Calculated properties

[PBEsol] rutile GeO2 (P4_2/mnm), Au replacing Ge, 1/8 substitution: ΔE_sub = 6.52 eV
[r2SCAN] lanthanum zirconium oxide La2ZrO5 (Cmcm), Ca replacing La, 1/8 substitution: ΔE_sub = 3.73 eV
[PET-MAD-S 1.6 (machine-learned potential)] Ru, substitutional Zr atom, 1/36 substitution: ΔE_sub = -0.53 eV
[r2SCAN] stannite Cu2ZnGeSe4 (I-42m), Al substituting for Ge, 1 in 4: ΔE_sub = -1.75 eV
[MACE-MPA-0+D3(BJ) (machine-learned potential)] chalcopyrite CuAlS2 (I-42d), As substituting for Cu, 1 in 10: ΔE_sub = 2.78 eV
[BEEF-vdW] Ba3O5Si (I4/mcm), Cs replacing Ba (8-fold site), 1/12 substitution (remark: doubtful: it includes the strain energy of another functional's geometry): ΔE_sub = 4.09 eV
[r2SCAN] molybdenum carbide Mo2C (P-31m), Ag replacing Mo, 1/18 substitution: ΔE_sub = 2.42 eV
[PET-OMat-S (machine-learned potential)] MoAl4 intermetallic (P1), Si replacing Al (site 2 of 7), 1/24 substitution: ΔE_sub = 0.11 eV
[PET-OMat-S (machine-learned potential)] calcium zinc oxide Ca5ZnO6 (C2/m), Hg replacing Zn, 1/4 substitution: ΔE_sub = 1.74 eV
[HSE06] Lu3TaO7 (C2221), Pb substituting for Lu (7-fold site), 1 in 12: ΔE_sub = 7.94 eV
[r2SCAN] As5Ga5InP (P2), Se replacing As (site 3 of 3), 1/10 substitution (remark: doubtful): ΔE_sub = 0.47 eV
[PET-OMat-S (machine-learned potential)] Cu2HfSe2Te (P-1), P substituting for Se (next to 3 Cu and 1 Hf), 1 in 8: ΔE_sub = 1.42 eV
[PET-OMat-S (machine-learned potential)] titanium zirconium molybdenum selenide Ti2ZrMoSe8, S replacing Se (next to 1 Mo and 2 Ti) in a sheet, 1/16 substitution: ΔE_sub = -0.26 eV
[HSE06] AgNO3 (P2_12_12), Pb replacing Ag, 1/8 substitution (remark: doubtful: it includes the strain energy of another functional's geometry): ΔE_sub = 0.24 eV
[HSE06] Hg8STe7 (Fmm2), Al replacing Hg (site 2 of 4), 1/16 substitution (remark: doubtful): ΔE_sub = -0.52 eV
[AM05] strontium silver vanadium oxide SrAgVO4 (P2_1/m), Mo replacing vanadium, 1/4 substitution (remark: doubtful: it includes the strain energy of another functional's geometry): ΔE_sub = 2.64 eV